CrCo2B4 in Immm by DFT-PBE => crystallographic density Dx 6.60 g/cm3, E_compound − E_competing phases 5 meV/atom, cohesive energy 6.00 eV/atom, total density of states (TDOS) at EF 0.42 per eV per atom
LaMgIO6 in P312 by DFT-PBE => crystallographic density Dx 5.12 g/cm3, E_compound − E_competing phases -106 meV/atom, cohesive energy 4.68 eV/atom
Fe2Ru(CN)6 in P-31m by DFT-r2SCAN => crystallographic density Dx 3.00 g/cm3, E_compound − E_competing phases 244 meV/atom, cohesive energy 5.80 eV/atom
Li3Ni4O8 in C2/m by r2SCAN+U => crystallographic density Dx 4.84 g/cm3, E_compound − E_competing phases 19 meV/atom
YbYSc2O6 in P2_1/m by DFT-r2SCAN => crystallographic density Dx 6.14 g/cm3, E_compound − E_competing phases 32 meV/atom, cohesive energy 6.86 eV/atom
CuAu3S2 in C2/m by DFT-r2SCAN => crystallographic density Dx 8.53 g/cm3, cohesive energy 3.47 eV/atom
LiAsO2 (lithium metaarsenite) in P2/c by DFT-r2SCAN => crystallographic density Dx 3.57 g/cm3, E_compound − E_competing phases 32 meV/atom, cohesive energy 4.24 eV/atom
Be2Fe(PO4)2 in P-3 by r2SCAN+U => crystallographic density Dx 3.32 g/cm3, E_compound − E_competing phases -31 meV/atom
BaReN3 in Cmcm, no spin by DFT-PBE => crystallographic density Dx 6.65 g/cm3, cohesive energy 5.52 eV/atom
MgCuAs in R3 by DFT-r2SCAN => crystallographic density Dx 4.80 g/cm3, E_compound − E_competing phases 105 meV/atom, cohesive energy 3.17 eV/atom
BiF5 (bismuth pentafluoride) in P4/nbm by r2SCAN+D4 => crystallographic density Dx 7.69 g/cm3, E_compound − E_competing phases 236 meV/atom, total density of states (TDOS) at EF 0.14 per eV per atom [experiment: BiF5 (I4/m): density 5400 kg/m³ (298 K)]
Na2Mn2Cl3F3 in R32 by r2SCAN+U => crystallographic density Dx 2.93 g/cm3, E_compound − E_competing phases 41 meV/atom
LiCrO3F in P63mc by r2SCAN+rVV10 => crystallographic density Dx 3.06 g/cm3, E_compound − E_competing phases 73 meV/atom, cohesive energy 4.60 eV/atom
MgNi3 in Pm-3m by DFT-r2SCAN => crystallographic density Dx 7.09 g/cm3, E_compound − E_competing phases 98 meV/atom, cohesive energy 3.94 eV/atom, total density of states (TDOS) at EF 0.71 per eV per atom
C11b FeAl2 by DFT-r2SCAN => crystallographic density Dx 4.81 g/cm3, E_compound − E_competing phases -21 meV/atom, cohesive energy 4.21 eV/atom, total density of states (TDOS) at EF 0.01 per eV per atom
TiZn3Ga2 in P4/mmm by DFT-r2SCAN => crystallographic density Dx 7.21 g/cm3, E_compound − E_competing phases 15 meV/atom, cohesive energy 2.72 eV/atom, total density of states (TDOS) at EF 0.21 per eV per atom
ReO3 (rhenium trioxide) in Fd-3m by DFT-PBE => crystallographic density Dx 5.80 g/cm3, E_compound − E_competing phases 175 meV/atom, cohesive energy 5.80 eV/atom, total density of states (TDOS) at EF 0.62 per eV per atom [experiment: ReO3 (D0_9, Pm-3m): density 7.38 g/cm³]
Al3PSe3 in Pmn21 by DFT-r2SCAN => crystallographic density Dx 3.49 g/cm3, cohesive energy 4.00 eV/atom
1T-zirconium(IV) sulfide by r2SCAN+rVV10 => crystallographic density Dx 3.76 g/cm3, cohesive energy 5.84 eV/atom [experiment: density 3.81 g/cm³, cohesive energy 5.98 eV per atom (heats of formation)]
Ti5FeTe2 in I4/mcm by DFT-PBE => crystallographic density Dx 6.52 g/cm3, E_compound − E_competing phases 72 meV/atom, cohesive energy 4.94 eV/atom, total density of states (TDOS) at EF 1.18 per eV per atom
AgAl3As2Te2 in P-4m2 by DFT-r2SCAN => crystallographic density Dx 4.64 g/cm3, E_compound − E_competing phases 34 meV/atom, cohesive energy 3.49 eV/atom
Cs4CoH6 in Im-3m by r2SCAN+rVV10 => crystallographic density Dx 3.31 g/cm3, E_compound − E_competing phases 73 meV/atom, cohesive energy 2.23 eV/atom, total density of states (TDOS) at EF 0.18 per eV per atom
V6FeRh in Pm-3 by DFT-r2SCAN => crystallographic density Dx 7.43 g/cm3, cohesive energy 4.99 eV/atom, total density of states (TDOS) at EF 0.638 per eV per atom
BaCaMg2 in P4/mmm by DFT-r2SCAN => crystallographic density Dx 2.58 g/cm3, E_compound − E_competing phases 41 meV/atom, cohesive energy 1.94 eV/atom, total density of states (TDOS) at EF 0.77 per eV per atom
CsZrCl3 in P-6m2 by DFT-r2SCAN => crystallographic density Dx 3.71 g/cm3, E_compound − E_competing phases 113 meV/atom, cohesive energy 4.05 eV/atom
CsHgI2Br in Pbam by r2SCAN+rVV10 => crystallographic density Dx 5.44 g/cm3, E_compound − E_competing phases 31 meV/atom, cohesive energy 2.18 eV/atom
KB2F7 in Pca2_1 by DFT-r2SCAN => crystallographic density Dx 2.38 g/cm3, E_compound − E_competing phases 17 meV/atom, cohesive energy 5.07 eV/atom
HfBeZn in Immm by r2SCAN+rVV10 => crystallographic density Dx 9.52 g/cm3, E_compound − E_competing phases 48 meV/atom, cohesive energy 4.30 eV/atom, total density of states (TDOS) at EF 0.49 per eV per atom
LuZnF5 in P2/c by DFT-PBE => crystallographic density Dx 5.99 g/cm3, E_compound − E_competing phases 64 meV/atom, cohesive energy 4.80 eV/atom
Ni2AlSi in P2_1 by DFT-PBE => crystallographic density Dx 6.05 g/cm3, E_compound − E_competing phases 4 meV/atom, cohesive energy 4.95 eV/atom, total density of states (TDOS) at EF 0.39 per eV per atom
RuCl2F2 in Pbam by r2SCAN+rVV10 => crystallographic density Dx 4.01 g/cm3, cohesive energy 3.63 eV/atom
CaCrO(AsO4) in C2/c by r2SCAN+U => crystallographic density Dx 4.30 g/cm3, E_compound − E_competing phases 45 meV/atom